Computed values

Formula & Symmetry & Theory & N(E) within ~0.4 eV of E_F [states/eV per atom] \\
\hline
Ir2PtNiSi4 & Amm2, no. 38 & r2SCAN meta-GGA & 0.274 \\
Al7RhNi6Ag2 & I-42m, no. 121 & DFT (PBEsol) & 0.474 \\